Calculated properties

r2SCAN gives CsSrFeO3 in Cmce a largest spin moment on one atom of 3.860 μB.
HSE06 predicts that VO2 in Fd-3m has a largest spin moment on one atom of 0.973 μB.
r2SCAN predicts that Rb2V5O13 in I4mm has a largest spin moment on one atom of 0.870 μB.
r2SCAN predicts that AgFeBO3 in P-1 has a largest spin moment on one atom of 3.630 μB.
r2SCAN gives CoMgCr4O8 in F-43m (remark: not the ground state) a largest spin moment on one atom of 2.908 μB.
r2SCAN predicts that CoTeO3 in Pnma has a largest spin moment on one atom of 2.690 μB.
PBE+U predicts that NaFeO2 in C2/m has a largest spin moment on one atom of 4.180 μB. When NaFeO2 (β, Pna21) is measured, the ordered moment is 4.2 μB (for Fe, 290 K).
PBE predicts that Fe5Ni in R-3m ((11-20) biaxial strain, ε = +0.8%) has a largest spin moment on one atom of 2.816 μB, an energy relative to the unstrained cell of 0.425 meV/atom and a mean in-plane stress, positive in tension of 0.642 GPa.